{"formula": "A15 Mo3Ga", "xc": "GGA-PBEsol", "density of states within about 0.2 eV of the Fermi energy [states/eV per atom]": 0.443, "Voigt–Reuss–Hill shear modulus [GPa]": 127.8, "VRH Young's modulus [GPa]": 327.6, "elastic stiffness constant C11 [GPa]": 463.7, "elastic stiffness constant C12 [GPa]": 143.2, "elastic stiffness constant C44 [GPa]": 109.8}
{"formula": "Ti2CdN", "sg": "Cmcm", "xc": "GGA-PBEsol", "density of states within about 0.2 eV of the Fermi energy [states/eV per atom]": 0.692, "Voigt–Reuss–Hill shear modulus [GPa]": 64.37, "VRH Young's modulus [GPa]": 167.7, "Poisson's ratio (Voigt–Reuss–Hill average)": 0.303, "isotropic aggregate V_P [km/s]": 5.828, "v_t (polycrystal) [km/s]": 3.099}
{"formula": "Ti6CoSe2", "sg": "No. 189", "xc": "LDA (VWN)", "density of states within about 0.2 eV of the Fermi energy [states/eV per atom]": 0.754}
{"formula": "NbRu2Al", "sg": "Fm-3m", "case": "+1.5% biaxial strain in the (001) plane, other dimensions held", "xc": "r²SCAN", "density of states within about 0.2 eV of the Fermi energy [states/eV per atom]": 0.039, "strain energy per atom [meV per atom]": 11.63, "mean in-plane stress σ_∥ (positive = tensile) [GPa]": 8.245}
{"formula": "Zr6RhNi", "sg": "No. 200", "xc": "GGA-PBEsol", "density of states within about 0.2 eV of the Fermi energy [states/eV per atom]": 1.197, "elastic stiffness constant C11 [GPa]": 184.2, "elastic stiffness constant C12 [GPa]": 95.81, "elastic stiffness constant C44 [GPa]": -3.64}
{"formula": "TiW", "sg": "No. 65", "xc": "r²SCAN", "density of states within about 0.2 eV of the Fermi energy [states/eV per atom]": 1.318, "average Fermi velocity [10⁵ m/s]": 4.201, "Voigt–Reuss–Hill shear modulus [GPa]": 59.92, "VRH Young's modulus [GPa]": 163.9, "Poisson's ratio (Voigt–Reuss–Hill average)": 0.368, "isotropic aggregate V_P [km/s]": 4.887}
{"formula": "Mo2Cr3Fe", "sg": "R-3m", "case": "+1.5% uniaxial strain along [11-20]", "xc": "OFR2", "density of states within about 0.2 eV of the Fermi energy [states/eV per atom]": 1.437, "strain energy per atom [meV per atom]": 2.345, "uniaxial stress σ (positive in tension) [GPa]": 3.905}
{"formula": "NbNiCuAl", "sg": "P63mc", "case": "on the lattice of ZrNiCuAl", "xc": "r²SCAN", "density of states within about 0.2 eV of the Fermi energy [states/eV per atom]": 0.571}
{"formula": "PtSi4C4Sn", "sg": "No. 156", "case": "(11-20)-plane biaxial strain: +1%", "xc": "GGA-PBEsol", "density of states within about 0.2 eV of the Fermi energy [states/eV per atom]": 0.155, "strain energy per atom [meV per atom]": 3.017, "mean in-plane stress σ_∥ (positive = tensile) [GPa]": 3.943}
{"formula": "Y4Au3Li", "sg": "No. 123", "xc": "vdW-DF3-opt1", "density of states within about 0.2 eV of the Fermi energy [states/eV per atom]": 0.703}
{"formula": "TiNbNi", "sg": "No. 107", "xc": "vdW-DF3-opt2", "density of states within about 0.2 eV of the Fermi energy [states/eV per atom]": 0.862, "average Fermi velocity [10⁵ m/s]": 3.232}
{"formula": "AuAg2Zn", "sg": "No. 119", "xc": "LAK", "density of states within about 0.2 eV of the Fermi energy [states/eV per atom]": 0.278, "average Fermi velocity [10⁵ m/s]": 13.40}
{"formula": "Zr2Co", "sg": "I4/mcm", "xc": "r²SCAN", "density of states within about 0.2 eV of the Fermi energy [states/eV per atom]": 1.044}
{"formula": "Ti5VNiPd", "sg": "No. 25", "case": "under biaxial strain of +4.5% in the (100) plane, other dimensions fixed", "xc": "GGA-PBEsol", "density of states within about 0.2 eV of the Fermi energy [states/eV per atom]": 1.263, "mean in-plane stress σ_∥ (positive = tensile) [GPa]": 13.21}
{"formula": "Cr2CP2", "sg": "R-3m", "xc": "vdW-DF3-opt2", "density of states within about 0.2 eV of the Fermi energy [states/eV per atom]": 0.851}
{"formula": "dicobalt silicide", "sg": "No. 225", "xc": "r²SCAN", "density of states within about 0.2 eV of the Fermi energy [states/eV per atom]": 1.254, "average Fermi velocity [10⁵ m/s]": 3.116, "DOS spin polarization near E_F [%]": -57.96, "max. atomic spin moment m_s [μB]": 0.480}
{"formula": "SrAu2", "sg": "No. 227", "xc": "DFT-LDA", "density of states within about 0.2 eV of the Fermi energy [states/eV per atom]": 0.646}
{"formula": "Ga2NAs", "sg": "R3m", "xc": "HSE", "density of states within about 0.2 eV of the Fermi energy [states/eV per atom]": 0.091}
{"formula": "PdNiAuIn", "sg": "No. 47", "case": "(001)-plane biaxial strain: -1%", "xc": "OFR2", "density of states within about 0.2 eV of the Fermi energy [states/eV per atom]": 0.277, "strain energy per atom [meV per atom]": 2.304, "mean in-plane stress σ_∥ (positive = tensile) [GPa]": -2.295}
{"formula": "YAgAu2", "sg": "No. 123", "case": "fixed YRhAu2 cell", "xc": "optB86b-vdW", "density of states within about 0.2 eV of the Fermi energy [states/eV per atom]": 0.621, "average Fermi velocity [10⁵ m/s]": 5.439}
{"formula": "TiTaW2Mo4", "sg": "R-3m", "xc": "rVV10", "density of states within about 0.2 eV of the Fermi energy [states/eV per atom]": 0.599}
{"formula": "Fe3Co4Ga", "sg": "No. 123", "xc": "optB86b-vdW+SOC", "density of states within about 0.2 eV of the Fermi energy [states/eV per atom]": 0.568, "max. atomic spin moment m_s [μB]": 2.767, "maximum absolute local orbital moment [μB]": 0.063}
{"formula": "ordered ScNiGe0.5Si0.5", "sg": "No. 187", "case": "fixed Nd2Ni2GeSi cell", "xc": "PBEsol+U", "density of states within about 0.2 eV of the Fermi energy [states/eV per atom]": 0.977}
{"formula": "ZrTa2W3", "sg": "No. 123", "case": "fixed ZrTa2Nb3 cell", "xc": "HSE", "density of states within about 0.2 eV of the Fermi energy [states/eV per atom]": 0.864}